Computed values

| crystal | case | theory | remark | isotropic ¹³C hyperfine coupling a [MHz] | axial ¹³C hyperfine coupling b (A∥ = a + 2b) [MHz] |
|---|---|---|---|---|---|
| 4H-carborundum | defect pair of nitrogen at the carbon position and the fluorine interstitial, 4H polytype, charge +1, spin 1/2, on the quasi-cubic site of C, about Cs symmetry, nucleus: C with 4 Si at 1.87 to 1.89 Å, 4.31 Å from the atom with the most spin | r2SCAN on HSE06 geometries | this charge is never the stable one; in a test radical the isotropic part was over 25% off the all-electron value | 4.09 | 0.42 |